DFT results

## monoclinic InAl3N4 in Pm, No. 6, O incorporated on the N sublattice (O_N) (site 2 of 8), site fraction 1/16
HSE12 results
computed widest gap near the Fermi level: 1.915 eV
computed gap between filled and empty levels: 0.802 eV
net spin moment of the cell: 1 μB
largest spin moment on one atom: 0.112 μB

## orthorhombic HfTi2O in Cmmm, No. 65
SevenNet-l3i5 (machine-learned potential) results
bulk modulus: 148 GPa

## rhombohedral Ba3NiO4 in R-3c, No. 167, H incorporated on the O sublattice (H_O) (next to 1 Ni), site fraction 1/16
hybrid DFT (HSE06) results
lattice constant a: 7.825 Å
lattice constant c: 16.65 Å
mean distance from the doped site to its nearest neighbour: 1.608 Å
change in volume per atom: 0.061 %

## orthorhombic Hf2TaMoSi2 in Pmc21, No. 26, Nb incorporated on the Ta sublattice (Nb_Ta), site fraction 1/4
MS-B86bl results
density of states within about 0.4 eV of the Fermi level: 0.300 states/eV per atom

## tetragonal SrNbO3
PBEsol+DMFT results
largest lasting moment of a d shell in the paramagnet: 0.154 μB
largest instantaneous moment of a d shell: 1.494 μB
mass enhancement of the quasiparticles: 1.224

## triclinic Ba4SnGe3O12 in P1, No. 1
DFT (r2SCAN) results
mean distance from Sn to its 4 nearest neighbours: 1.985 Å

## trigonal Sn2AsTe in P-3m1, No. 164, neutral Sn on the As site (Sn_As) (site 1 of 2), 36-atom supercell
BEEF-vdW results
density of states within about 0.4 eV of the Fermi level: 0.424 states/eV per atom

## MoNi7 in Fm-3m, neutral Mo-on-Ni antisite (next to 12 Ni), 32-atom cell
r²SCAN+rVV10 results
remark: doubtful
net spin moment of the cell: 7.161 μB